First-principles data

ZrSi2 (Cmcm), Cl trapped at a vacancy of Zr / RPBE on rescaled r²SCAN geometries (remark: not checked against measurements) / log10 of the vacancies per host atom needed to trap half of the Cl (100 °C): -30.3 / log10 of the vacancies per host atom needed to trap half of the Cl (400 °C): -16.9 / log10 of the vacancies per host atom needed to trap half of the Cl (800 °C): -10.7